With r2SCAN ΔSCF, we obtain for the Al–vacancy complex (Al_Mg–V_O) in Mg1 O1 (charge +1, atom: Al with 5 O at 1.94 to 1.98 Å, part of the defect) (remark: such values missed their lab check, which had only other elements) an Al 2p core-level shift with respect to Al_Mg in the +1 charge state of -0.66 eV, an initial-state contribution to the Al 2p core-level shift relative to substitutional Al on the Mg site in charge state +1 of -0.14 eV and an Al 2p XPS shift due to final-state effects (referenced to aluminum substituting for magnesium in the +1 charge state) of -0.52 eV.
Calculations on the gas-phase dissociative electron attachment e⁻ + Te(NEt2)(OH) → Te(OH)⁻ + NEt2 with r2SCAN-D4//ωB97X-D3(BJ) (remark: not checked against measurements) yield a thermochemical threshold at 0 K of 0.03 eV.
With DFT (r2SCAN), we obtain for an O atom (bonded to 2 Ga and 1 Zn; 3.23 Å from the defect) at an O vacancy (charge +2; the missing O was bonded to 2 Ga and 1 Zn; nearest metals Ga at 2.5 Å, Zn at 2.7 Å, Ga at 2.7 Å, Ga at 2.9 Å and Ga at 3.1 Å) in amorphous indium gallium zinc oxide with an atomic ratio of In:Ga:Zn = 1:2:1 (remark: such values missed their lab check; a learned potential made the glass) a nuclear quadrupole coupling constant C_Q of ¹⁷O of 5.50 MHz and an asymmetry ηQ of the quadrupole coupling tensor of 0.65.
With HSE06//r2SCAN+rVV10, we obtain for the removal of one surface atom as SiCl2(g) on Si(111) surface, reconstructed (2×2) with adatoms and rest atoms and initially bare, after adsorbing 7.8 HCl per square nanometre (lateral cell area of 1.53 nm²) (remark: not checked against measurements; a rebuilt layer, which a real surface needn't reach; an upper bound) a removal energy of the most easily removed site found, with surface species providing any ligands of 1.06 eV.
With harmonic transition-state theory on optB88-vdW//rev-vdW-DF2, we obtain for the reaction Cu(dmap)* → Cu* + dmap* on Al/Cu-terminated θ-CuAl2(101) (dmap: 1-dimethylamino-2-propoxide) (remark: the same calculation in rev-vdW-DF2 missed its lab check on barriers) a log10(k1/s⁻¹), forward step, T = 200 °C of 9.3, a log10(k1/s⁻¹), forward step, T = 300 °C of 9.9, a log10(k1/s⁻¹), forward step, T = 400 °C of 10.3 and a base-10 logarithm of the per-site reverse rate constant in s⁻¹ at 300 °C and unit coverages of 8.1.
With DFT (r2SCAN), we obtain for wurtzite CdSe (P63mc) with In on 1.39% of the Cd sites (2.4×10²⁰ cm⁻³) (periodic array of neutral dopants, at the undoped r2SCAN+rVV10 lattice) (remark: the same calculation in HSE06 missed its lab check) a relative shift in the optical (conductivity) effective mass caused by the spin–orbit interaction (undoped host, rigid-band model, matched electron concentration) of 0.0 %.
Calculations on the reaction MoO2(acac)2* → MoO2(acac)* + acac* on Mo(321) precovered with 7.8 O per nm² (1.67 nm² cell, acac: acetylacetonate) with rev-vdW-DF2 (remark: DFT didn't follow the whole path) yield a dTS(Mo-O), breaking bond of 2.06 Å, an imaginary frequency of the transition state (magnitude, rigid slab) of 116 1/cm, a net atomic Bader charges summed over the adsorbate in the transition state of -1.68 e and a zero-point energy contribution to the forward activation barrier of -0.05 eV.
With HSE06 on r2SCAN+rVV10 geometries, we obtain for Pca2₁ Hf0.5Zr0.5O2 with 3.12% Ba on cation sites, compensated by vacancies on 1.56% of O sites ((111)-oriented film at -3% biaxial strain, single Zr16Hf15BaO63 special quasirandom structure, lowest unconstrained polarization-switching path found for 32 formula units) a theoretical band-gap energy (at the transition state) of 5.38 eV.
Calculations on N2H4* dissociation to NH2NH* + H* on CO/Rh(111) with 9.9 CO species/nm² (surface cell area 1.01 nm²) with harmonic transition-state theory on RPBE//rev-vdW-DF2 (remark: any barrier to entering the layer is left out) yield a log10(reaction probability per collision from the gas) at 300 °C, site blocking by the layer ignored of -12.6.
Calculations on a Pt substitutional on Zn in O1 Zn1 (charge -1, spin 1/2, about Cs symmetry, nucleus: O with 4 Zn at 1.96 to 1.99 Å, 3.09 Å from the atom with the most spin) with r2SCAN on HSE06 geometries yield an eQV_zz/h at the ¹⁷O nucleus of 0.50 MHz and a N↑ − N↓ in the atom's Voronoi cell of 0.050 electrons.
With TASK, we obtain for interstitial O near the amorphous-SiO2-on-amorphous-InGaZnO4 interface (model 2) (6.3 Å into the amorphous InGaZnO4 from interface 2, bonded to 1 Ga + 1 In + 1 Zn at charge +2, bonded to 1 Ga + 1 In + 1 Zn at charge -2) (remark: one site in one model; the defect moves or rebonds away from this site; its depth differs with its charge; the same calculation in HSE06 missed its lab check) an effective correlation energy U for defect charge q = 0 of 0.71 eV.
Calculations on a near-interface V_O for SiO2 on polar 4H-SiC faces, model 3 (5.2 Å inside the a-SiO2 layer, measured from interface 2 with the C-face (000-1) of 4H-SiC, site bonded to 2 Si atoms) with DFT (r2SCAN) (remark: one site in one model; not converged with the cell's size; the same calculation in HSE06 missed its lab check) yield an effective correlation energy U for defect charge q = +1 of -0.90 eV.
Calculations on an ordered monolayer of the thiol C11H24OS (R-SH → RS* + H*, R = 11-hydroxyundecyl, H* on a surface anion) on bare AlN(10-10) (2.59 molecules per nm², 2 per cell) with optB88-vdW on rev-vdW-DF2 geometries (remark: this kind of calculation missed its lab check; such changes were mostly too negative) yield a WF shift vs. uncoated substrate (flat-band vacuum-level step) of -0.97 eV.
With LAK on r2SCAN geometries, we obtain for an O atom (bonded to 2 Ga and 1 Zn; 2.87 Å from the defect) at an O vacancy holding one H (charge +1; as H on metal; the missing O was bonded to 2 Ga and 2 Zn; nearest metals Zn at 1.8 Å, Ga at 1.9 Å, Ga at 2.4 Å, Zn at 2.4 Å and Ga at 3.5 Å) in amorphous indium gallium zinc oxide with an atomic ratio of In:Ga:Zn = 1:3:6 (remark: such values missed their lab check; a learned potential made the glass) a nuclear quadrupole coupling constant C_Q of ¹⁷O of 5.41 MHz.
Calculations on the second transition state in the aqueous cleavage of the Si-O bond of Si-OH at a corner of the cage Si4O6, whose other corners bear H (a cluster model of SiO2) by water (helped by H3PO4) (3 further explicit waters, etchant at 1 mol/L, associative path; at this point: 2 H transfers) with B3LYP-D4/C-PCM (remark: a structure keeps a stray imaginary mode) yield a Si–O_LG distance (LG: leaving group) of 1.653 Å and a magnitude of the imaginary vibrational frequency of 665 1/cm.
Calculations on a 4-atom tin cluster adsorbed on the hydrogen-passivated 4H-SiC(0001) surface (one H per outermost Si) (prior to any reaction with the substrate) with DFT (PBEsol) (remark: the same calculation in r2SCAN+rVV10 missed its lab check) yield an energy change on going from the flat-lying to the heaped or upright form of 0.11 eV.
With PBEsol on HSE06 geometries, we obtain for Ga on As's site next to Ga on As's site in zinc-blende GaAs [F-43m] (charge -1, spin 1/2, about C1 symmetry, nucleus: Ga with 4 Ga at 2.39 to 2.55 Å, part of the defect and with the most spin) (remark: sensitive to the k-mesh) a N↑ − N↓ in the atom's Voronoi cell of 0.152 electrons.
Calculations on the Na–Zn complex (Na_Cu–Zn_Cu) in cuprite Cu2O (most favourable atomic arrangement for each defect charge) with HSEsol (remark: not checked against measurements) yield a lowest principal value of the defect elastic dipole, q = -1, Fermi energy at the valence-band maximum (expansion positive) of 3.6 eV, an elastic dipole tensor, middle principal component, q = -1, EF at VBM, positive if the defect expands the lattice of 4.2 eV and a most positive principal value of the elastic dipole tensor for charge state -1, Fermi level pinned at the VBM (positive for an expansive defect) of 5.3 eV.
With r2SCAN+rVV10, we obtain for the reaction F* + H* → HF(g) (recombinative desorption) at two neighbouring top atoms (Ge-F and Ge-H) on H-terminated Si(111) except at the reaction site (1.15 nm² slab cell) a d(F–H) at the TS (bond formed) of 1.16 Å, a R(Ge-H) in the transition-state geometry, bond broken of 1.90 Å, a R(Ge-F) in the transition-state geometry, bond broken of 2.05 Å and a lower limit of the transition-state imaginary frequency of 788 1/cm.
With r2SCAN ΔSCF on r2SCAN+rVV10 geometries, we obtain for a surface Ti atom (bonded to 5 O, and to N of the adsorbate; 0.7 Å below the adsorbate-free surface's top heavy atom) beside intact adsorbed NH3 on pristine (101) facet of anatase TiO2 (surface coverage 0.86 nm⁻²) (remark: less sure for a transition metal in a compound) a XPS chemical shift of Ti 2p3/2 from the substrate component of 0.03 eV, an initial-state Ti 2p3/2 chemical shift referenced to the substrate signal of -0.17 eV and a relaxation contribution to the Ti 2p3/2 chemical shift with respect to the substrate peak of 0.20 eV.
Calculations on the reaction SiIN(C(CH3)(NCH(CH3)2))(CH(CH3)2)* → SiN(C(CH3)(NCH(CH3)2))(CH(CH3)2)* + I* on Co/Si-terminated CoSi2(110) with harmonic transition-state theory on r2SCAN+rVV10//rev-vdW-DF2 (remark: the same calculation in rev-vdW-DF2 missed its lab check on barriers; the barrier may be too low, as DFT didn't follow the whole path) yield a log10(k1/s⁻¹), forward step, T = 200 °C of 9.9, a log10(k1/s⁻¹), forward step, T = 300 °C of 10.4, a log10(k1/s⁻¹), forward step, T = 400 °C of 10.8 and a base-10 logarithm of the per-site reverse rate constant in s⁻¹ at 300 °C and unit coverages of 0.3.
With transition-state theory with Eckart tunneling on ωB97M-V//ωB97X-D3(BJ), we obtain for the gas-phase protolysis Pt(CH3)(NH2)(cod) + NH3 → Pt(NH2)2(cod) + CH4 (cod: 1,5-cyclooctadiene) (remark: this method missed its lab check on rates) a decadic logarithm of the reaction rate constant in cm³ per molecule per second at 100 °C in the high-pressure limit of -40.0, a decadic logarithm of the reaction rate constant in cm³ per molecule per second at 200 °C in the high-pressure limit of -34.8, a decadic logarithm of the reaction rate constant in cm³ per molecule per second at 300 °C in the high-pressure limit of -31.2 and a decadic logarithm of the reaction rate constant in cm³ per molecule per second at 400 °C in the high-pressure limit of -28.6.
Calculations on B on Si's site next to S on O's site in alpha-quartz SiO2 [P3221] (charge 0, spin 1/2, about C1 symmetry, nucleus: O with 2 Si at 1.61 Å, 3.02 Å from the atom with the most spin) with hybrid DFT (HSE06) yield a principal component of A(¹⁷O) with the smallest absolute value of -5.32 MHz, a principal component of A(¹⁷O) with the second-largest magnitude of -5.36 MHz, a ¹⁷O principal hyperfine coupling constant (largest in magnitude) of -12.0 MHz and a core correction A1c to the ¹⁷O Fermi-contact hyperfine coupling of 1.49 MHz.
Calculations on polar orthorhombic (Pca21) Hf0.5Zr0.5O2 with Y on 12.5% of the cation sites and F on 6.25% of the anion sites (stress-free, one quasi-random Hf14Zr14Y4O60F4 cell, single domain, axis 1 the long one and 3 along the polarization as counted from fluorite) with r2SCAN+rVV10 (remark: not checked against measurements) yield a piezoelectric coefficient e33 of -1.35 C m⁻², a piezoelectric coefficient e31 of -1.35 C m⁻², a piezoelectric coefficient e32 of -1.39 C m⁻², a piezoelectric coefficient e15 of -0.19 C m⁻² and a piezoelectric coefficient e24 of 0.63 C m⁻².
Calculations on an O atom (bonded to 3 In; 2.89 Å from the defect) at interstitial H (charge -1; as H on metal; nearest metals In at 1.8 Å, In at 2.6 Å, In at 2.9 Å, In at 3.0 Å and In at 3.1 Å) in amorphous indium gallium zinc oxide with an atomic ratio of In:Ga:Zn = 10:1:1 with DFT (r2SCAN) (remark: not checked against measurements; a learned potential made the glass; the structure isn't a minimum in HSE06; usually not the lowest form at this charge; without the cell's charged background, about 0.2 eV higher per unit of positive charge; with the core hole its sign may differ) yield an O 1s binding energy shift in the initial-state approximation, relative to the O mean in the pristine film of -0.52 eV and an O 1s BE shift (initial state only, same atom, defective minus pristine) of 0.08 eV.
Calculations on an In atom (with a share of the trapped electrons; neighbours O at 2.15, 2.31 and 2.47 Å; nearest metal In at 2.91 Å; 2.2 Å from the defect) at an O vacancy holding one H (charge -1; as H on metal; the missing O was bonded to 4 In; nearest metals In at 2.0 Å, In at 2.2 Å, In at 2.3 Å, In at 2.4 Å and Zn at 3.3 Å) in amorphous indium-zinc oxide (5:1 In:Zn) with LAK ΔSCF on r2SCAN geometries (remark: not checked against measurements; a learned potential made the glass; it may ionize in a larger cell; metals trap two of the electrons, and in HSE06 such forms are almost never as stable as charge +1; without the cell's charged background, about 0.2 eV higher per unit of positive charge) yield an In 3d XPS binding energy shift vs. the mean over In atoms in the defect-free film of -0.27 eV.
With RPBE on r2SCAN geometries, we obtain for Os diffusion via vacancies in Ni1 Si1 [Pnma, #62] (substitutional on the Ni site, paired with a Ni vacancy, b < a < c setting) (remark: not checked against measurements) an Eb(solute–vacancy), with Eb > 0 for attraction of 0.12 eV.
With DFT (r2SCAN), we obtain for the N–vacancy complex (N_O–V_In) in c-In2O3 (In site, CN = 6 (O), d_avg = 2.19 Å, M = 1 μB (q = +3), 0 μB (q = +2)) (remark: it has rearranged away from the named sites; one charge is never the lowest (negative U); the same atoms are lower as another defect; one charge would lose its carrier to a band; the host also self-traps holes; such barriers missed their lab check, and real ones can be far lower) a height of the crossing point above the initial-state minimum in the configuration coordinate diagram, hole capture at q = +2 of 0.36 eV.
With ωB97M-V/SMD//B3LYP-D4 with no outer waters and a literature proton hydration energy, we obtain for the acid dissociation [ScF2(H2O)4]⁺ ⇌ [ScF2(OH)(H2O)3] + H⁺ in water (remark: this method missed its lab check; the method's mean absolute error on like measurements is 4.1 log units) an acidity constant pK_a at 25 °C of 4.4 and a ΔrG° at 25 °C of 25.1 kJ mol⁻¹.
With PBEsol (partly with r2SCAN force constants) + T-matrix and Boltzmann transport, we obtain for a Ta substitutional on Al in α-Al2O3 [R-3c, #167] (1×10^20 uncharged defects per cm³, each with 2 unpaired electrons) (remark: the same calculation in r2SCAN missed its lab check; leaves out scattering by the defect's spin or reorientation; may not be converged in the phonon mesh; sensitive to a small gap between the defect's levels) a 300 K lattice thermal conductivity k⊥c of 23.0 W m-1 K-1 and a κL ∥ c at 300 K of 22.9 W m-1 K-1.
With spin-polarized r2SCAN+rVV10 on geometries relaxed without spin, we obtain for a polar tetragonal (P4mm) PbZr0.5Ti0.5O3(001) slab between the (001) faces of two short-circuited vanadium electrodes (16 cation planes thick, ending in (Zr,Ti)O2 below and PbO above, ordered alloy, bcc V strained to fit the film, single domain, at the top electrode) (remark: the same calculation in r2SCAN+rVV10 missed its lab check; the electrode is strained by up to 5.3%; a band edge is near the Fermi level in r2SCAN+rVV10, so carriers may spill into the film; an interface reacted; carriers spilled into the film in r2SCAN+rVV10, so barriers and fields reflect a pinned band edge, not the interface; includes any change in the interface's bonding) an electron barrier change ΔΦn upon polarization switching (away from the electrode minus toward it) of 0.61 eV.
With r2SCAN+rVV10, we obtain for O3 adsorbed on bare TaC(100) (coverage 0.78 per nm², intact) (remark: at best metastable, as a reacted form is lower in r2SCAN+rVV10) a substrate deformation energy E_def,sub of 1.12 eV, an adsorbate deformation energy of 1.24 eV, a ΔE_int of the deformed adsorbate and slab of -7.18 eV, a nonlocal dispersion contribution to the adsorption energy of -0.19 eV, a change in zero-point energy upon adsorption of 0.02 eV and a highest-frequency harmonic mode of the adsorbate of 888 1/cm.